compound & system & method & remark & log10 of the desorption rate constant in s⁻¹ (200 °C) & log10 of the desorption rate constant in s⁻¹ (300 °C) & log10 of the desorption rate constant in s⁻¹ (400 °C) \\
\hline
PhEt adsorbed on Mo(111) & PhEt: ethylbenzene & detailed balance with unit sticking on rev-vdW-DF2 & this method missed its lab check on binding energies & -4.0 & -0.1 & 2.6 \\
Si-terminated hexagonal MoSi$_{2}$(10-11) with adsorbed SiBr$_{3}$N(CH$_{3}$)$_{2}$ & - & detailed balance with unit sticking on r2SCAN+rVV10//rev-vdW-DF2 & the same calculation in rev-vdW-DF2 missed its lab check on binding energies & 10.8 & 12.0 & 12.8 \\
C$_{6}$H$_{6}$ adsorbate on Ru(0001) & - & detailed balance with unit sticking on rev-vdW-DF2 & this method missed its lab check on binding energies & -9.6 & -5.1 & -1.9 \\
CH$_{3}$CH$_{2}$NHCH$_{3}$ adsorbate on Rh(111) & - & detailed balance with unit sticking on optB88-vdW//rev-vdW-DF2 & the same calculation in rev-vdW-DF2 missed its lab check on binding energies & 2.3 & 4.8 & 6.6 \\
Ti(CH3CH(CH3)O)4 adsorbed on Si-terminated C54-TiSi2(111) & - & detailed balance with unit sticking on rev-vdW-DF2 & this method missed its lab check on binding energies & 2.6 & 5.8 & 8.1 \\
cyclo-CH$_{2}$CH$_{2}$CH$_{2}$CH$_{2}$CHCH adsorbed on Ir(211) & - & detailed balance with unit sticking on r2SCAN+rVV10//rev-vdW-DF2 & the same calculation in rev-vdW-DF2 missed its lab check on binding energies & -8.9 & -4.3 & -1.2 \\
CoF$_{2}$ on Si-terminated CoSi$_{2}$(111) & - & detailed balance with unit sticking on r2SCAN+rVV10//rev-vdW-DF2 & the same calculation in rev-vdW-DF2 missed its lab check on binding energies; some starts fell apart, so it may be short-lived & -16.0 & -10.3 & -6.3 \\